DFT results

Formula; Space group; Functional; Net moment [μB/atom]
BiMnF6; P4_2/m, no. 84; r2SCAN+U+rVV10; 0.00
Mg2NiP2; Pmc2_1, no. 26; r2SCAN+rVV10; 0.00
Zr3N; P-31m, no. 162; r²SCAN; 0.00
Al6Ta2WO9; P321; r²SCAN; 0.00